Calculated properties

At the r2SCAN level, a Ga atom (bonded to 4 O; 2.78 Å from the defect) at an O vacancy holding one H (charge +1; as H on metal; the missing O was bonded to 2 In and 1 Ga; nearest metals In at 2.1 Å, In at 2.1 Å, Ga at 2.8 Å, Zn at 3.7 Å and Ga at 3.9 Å) in amorphous phase of In-Ga-Zn-O with 2:1:1 cation stoichiometry (remark: such values missed their lab check; a learned potential made the glass; includes a lasting rearrangement of the glass) shows a quadrupole coupling C_Q of ⁷¹Ga of -13.5 MHz and a field-gradient asymmetry η of 0.59. According to ωB97X-D3(BJ), the vapor-phase conversion of NbBr5 and AlH3 into NbHBr4 and AlH2Br by exchange of ligands has a reaction entropy at 298 K and 1 bar of 27.2 J/(mol K) and a zero-point contribution to the reaction enthalpy of 7.2 kJ/mol. According to r2SCAN-D4//PBE0-D3(BJ), the gas-phase reaction SeI2 + H2O → SeI(OH) + HI (remark: not checked against measurements; the barrier from the reactants' complex may be much higher) has an activation enthalpy at 298 K (one step, from separated reactants) of 103.8 kJ/mol. At the rev-vdW-DF2 level, adsorbed cyclo-CH2CH2CH2CH2CH2CH2 on the (111) surface of rhodium (remark: this method missed its lab check on binding energies) shows a harmonic free energy of adsorption at 10 Pa (200 °C) of 0.33 eV, a harmonic free energy of adsorption at 10 Pa (300 °C) of 0.56 eV and a harmonic free energy of adsorption at 10 Pa (400 °C) of 0.79 eV. At the rev-vdW-DF2 level, OH(ads) on tetragonal WSi2(112), Si termination (slab cell with a surface area of 1.24 nm²) (remark: not checked against measurements; the surface itself rearranges) shows a mean formation energy per adsorbate (7.2 per nm², against H2O(g) and H2(g)) of -1.20 eV, a mean formation energy per adsorbate (9.6 per nm², against H2O(g) and H2(g)) of -1.14 eV, a mean formation energy per adsorbate (12.1 per nm², against H2O(g) and H2(g)) of -1.08 eV and a mean formation energy per adsorbate (14.5 per nm², against H2O(g) and H2(g)) of -0.97 eV. According to optB86b-vdW on r2SCAN geometries, Pt hopping between interstitial positions in molybdenum disilicide [No. 139] (remark: not checked against measurements) has a migration barrier (within the (001) plane) of 3.12 eV and a upper bound on the migration barrier (in all three dimensions) of 3.74 eV. According to r2SCAN with HSE06 band edges + a hydrogenic model with r2SCAN's band mass, interstitial Cu in B-Ta2O5 [C2/c] (remark: a lower state may be missing; less sure for a partly filled d or f shell; the host's gap is unsure) has a transition level above valence band (+1/0) of 4.71 eV and a transition level below conduction band (+1/0) of 0.03 eV. According to optB88-vdW//r2SCAN+rVV10, the reaction SiH4 → SiH3* + H* (opening one of the surface's Si-Si bonds) on Cl-passivated Si(100)-2×1 with each dimer atom bonded to one Cl (in-plane cell area 1.18 nm²) (remark: not checked against measurements) has a reaction energy (from the separated reactants to the adsorbed products) of 0.49 eV. According to harmonic transition-state theory on r2SCAN+rVV10//rev-vdW-DF2, the reaction AlH(N(CH3)2)2* → AlH(N(CH3)2)* + N(CH3)2* on Al/Sc-terminated Al3Sc(111) (remark: the same calculation in rev-vdW-DF2 missed its lab check on barriers) has a log10 of the forward rate constant in s⁻¹ (200 °C) of 6.0, a log10 of the forward rate constant in s⁻¹ (300 °C) of 7.3, a log10 of the forward rate constant in s⁻¹ (400 °C) of 8.2, a log10 of the backward rate constant in s⁻¹ (300 °C, per site at unit coverages) of 8.6 and a log10 of the reaction probability per collision from the gas (300 °C) of 0.0. According to RPBE//rev-vdW-DF2, the reaction MoH((CH3)3CN)2Cl* → Mo((CH3)3CN)2Cl* + H* on Mo(110) (remark: a ligand is bound by another atom than usual) has an activation barrier from the adsorbed reactant of 0.46 eV. At the HSE06-D3(BJ)//r2SCAN+rVV10 level, a full inhibitor layer of acetylacetone (enol) (bound by Hacac + OH* → C5H7O2* + H2O) on amorphous HfO2 with 6.7 OH/nm² (1.19 nm² slab cell, inhibitor loading 3.3 molecules/nm²) (remark: r2SCAN+rVV10 missed its lab check on layers' densities and losses; one patch of a glass that a learned potential made) shows a mean reaction energy per molecule of -0.60 eV and a reaction energy of putting back the most weakly held molecule of -0.35 eV. At the PBEsol on HSE06 geometries level, interstitial N in beta-Ga2O3 [C2/m] (charge +2, spin 1/2, about C1 symmetry, nucleus: O with 1 N at 1.35 Å and 2 Ga at 2.00 to 2.21 Å, 1.35 Å from the atom with the most spin) shows an isotropic ¹⁷O hyperfine coupling a of -11.0 MHz, an axial ¹⁷O hyperfine coupling b (A∥ = a + 2b) of -26.5 MHz, a quadrupole coupling eQVzz/h of ¹⁷O of -11.1 MHz and a net spin on the atom (in its Voronoi cell) of 0.153 electrons. According to r2SCAN+rVV10, a neutral N atom on Si's site in H-covered Si(001)-2×1 (2.36 nm² cell) (remark: its k-points omit Γ, so the gap may be too wide) has a highest occupied level of the slab (with N in the top atomic layer, without that site's H, relative to vacuum) of -5.03 eV and a lowest unoccupied level of the slab (with N in the top atomic layer, without that site's H, relative to vacuum) of -3.68 eV. According to r2SCAN+rVV10, the 180° domain wall on the (10-10) plane in wurtzite Al0.750Lu0.250N (IDB* (zigzag) domain wall, one random supercell of 216 sites, no configurational averaging) has a mean bond length of Al (inside a domain) of 1.915 Å, a mean bond length of Lu (inside a domain) of 2.176 Å, a mean bond length of Al (at the wall) of 1.906 Å and a mean bond length of Lu (at the wall) of 2.202 Å. At the ωB97M-V//ωB97X-D3(BJ) level, gaseous CH3CH2CH(CH3)NH (remark: not checked against measurements) shows an adiabatic ionization energy (the cation is rearranged) of 4.68 eV. According to HSE06 ΔSCF on r2SCAN+rVV10 geometries, a Si atom (bonded to 2 H and 2 Cl) of intact adsorbed SiH2Cl2 on clean AlN(10-10) (adsorption density 1.08 nm⁻²) (remark: not checked against measurements; at best metastable, as a reacted form is lower; less sure, as electrons probably drifted into a level that the hole pulls down) has a core-level Si 2p3/2 binding-energy shift (relative to Si bonded to 2 H and 2 Cl in gaseous SiH2Cl2) of -0.32 eV. At the r2SCAN+rVV10 level, methanol adsorbed on clean Al(111) (molecularly adsorbed at 0.91 per nm²) (remark: this method missed its lab check) shows an adsorption energy (negative if bound) of -0.57 eV. At the transition-state theory on HSE06-D3(BJ)//r2SCAN+rVV10 level, bis(tert-butylimido)bis(dimethylamido)molybdenum adsorbed on native copper oxide modeled as Cu2O(100) with 5.6 bridging OH nm⁻² (surface cell area 1.43 nm², p = 10 Pa) (remark: not checked against measurements) shows a log10 of the equilibrium fractional coverage by the intact molecule, ignoring reactions (250 °C) of -3.7. At the optB88-vdW//rev-vdW-DF2 level, the reaction Ta(CH3)2* → Ta(CH2)(CH3)* + H* on Si-terminated TaSi2(10-12) (remark: the same calculation in rev-vdW-DF2 missed its lab check; the barrier may be too low, as DFT didn't follow the whole path) shows an activation barrier from the adsorbed reactant of 0.81 eV. At the rev-vdW-DF2 level, *CH3O → *HCHO + *H on Mo3Si(110) (Si-terminated) (remark: this method missed its lab check) shows an activation barrier from the adsorbed reactant of 1.15 eV. According to transition-state theory on rev-vdW-DF2//r2SCAN+rVV10, the reaction SiCl2* → SiCl* + Cl* (decomposition of an adsorbed fragment; the group's Cl moves to a surface Si atom that is two bonds from its site) bridging the two atoms of one dimer (Si and Si) on Si0.5Ge0.5(001)-(2×1) at the Si in-plane lattice parameter (ε = −2.0%), otherwise clean (in-plane supercell area 2.36 nm²) (remark: r2SCAN+rVV10 missed its lab check on barriers; one random arrangement of the alloy) has a log10 of the rate constant of crossing the barrier in s⁻¹ (400 °C) of 9.5, a log10 of the rate constant of crossing the barrier in s⁻¹ (600 °C) of 10.2, a log10 of the rate constant of crossing the barrier in s⁻¹ (800 °C) of 10.6 and a log10 of the rate constant of crossing the barrier in s⁻¹ (1000 °C) of 10.9. At the optB88-vdW//rev-vdW-DF2 level, Ni(iPr-amd)2 adsorbed on Al/Ni-terminated NiAl(110) precovered with 7.3 CH3 per nm² (1.64 nm² cell, iPr-amd: N,N'-diisopropylacetamidinate) (remark: the same calculation in rev-vdW-DF2 missed its lab check on clean surfaces) shows an adsorption energy (negative if bound) of -1.44 eV. According to r2SCAN-D4//ωB97X-D3(BJ), the splitting of a free RhI(CO)3 molecule into neutral Rh(CO)3 and I fragments (remark: not checked against measurements) has a bond dissociation energy at 0 K of 2.70 eV. At the optB88-vdW//rev-vdW-DF2 level, CHCHCH* decomposition to C2H2* + CH* on an Si-terminated MnP-type RhSi(011) slab with axes labelled so that b < a < c (remark: the same calculation in rev-vdW-DF2 missed its lab check) shows an activation barrier from the adsorbed reactant of 2.13 eV.